DFT results

monoclinic Cd$_3$SSe$_2$(010) surface (space group No. 9), thickness t = 6.4 Å
functional: HISS
remark: doubtful: it includes the strain energy of another functional's geometry
γ$_{surf}$: 0.4 J m-2

Hf3Zr3NiSb2 (space group P31m), neutral Ni-on-Hf antisite, 27-atom cell
functional: DFT-r2SCAN
remark: doubtful: the result may have an error that comes from the set-up or the analysis
average nearest-neighbor outward relaxation at the defect site: 0.053 Å